Calculated properties

Task: estimate the HISS result for O on N's site with added H near the interface of Al2SiO5 on GaN(0001) (4.1 Å into the GaN from interface 1, the Ga face, (0001), of GaN against Al2SiO5) (remark: one site in one model; a metastable level in HSE06; the same calculation in HSE06 missed its lab check).
Answer: thermodynamic charge-state transition energy (+1/0) from the valence band top of GaN 1.69 eV